1. chlorine substituting for molybdenum at the (211) twin boundary in C11b MoSi₂, areal solute density 1/0.85 nm⁻²: r²SCAN (remark: not checked against measurements; the solute relaxes over 1 Å off that site) lowest segregation energy, referenced to a substitutional site in bulk MoSi₂ (negative values favour segregation) -2.58 eV